Calculated properties

| Formula | Case | Method | Remark | Result |
|---|---|---|---|---|
| thermal atomic layer deposition of iridium on the Ir(111) surface from Ir(Me-amd)(CO)2 and H2O2 | doses: 10 Pa for 2 s then 100 Pa for 10 s, with 5 s purges, Me-amd: N,N'-dimethylacetamidinate | a mean-field microkinetic model on r2SCAN+rVV10//rev-vdW-DF2 (worse than guessing on published processes) | this model missed its lab check; the model has no sink for the precursor's carbon, so any that stays limits growth; self-limited growth | net Ir atom uptake per ALD cycle at 300 °C 11 atoms/nm² |
| thermal ALD of IrSi on Si-terminated IrSi(011) (axes b < a < c) from Ir(EtCp)(cod), then Si3H8 | doses: 10 Pa for 2 s then 100 Pa for 10 s, with 5 s purges, cod: 1,5-cyclooctadiene | a mean-field microkinetic model on r2SCAN+rVV10//rev-vdW-DF2 (worse than guessing on published processes) | this model missed its lab check; growth from the precursor alone may be false; the model has no sink for the precursor's carbon, so any that stays limits growth; no growth of IrSi, with solid C favoured; that may be false, as this functional puts deposition too far uphill | net Ir atom uptake per ALD cycle at 300 °C 0.00 atoms/nm²; net Si atom uptake per ALD cycle at 300 °C 0.00 atoms/nm²; net Ir atom uptake per ALD cycle at 400 °C 0.00 atoms/nm²; net Si atom uptake per ALD cycle at 400 °C 0.00 atoms/nm² |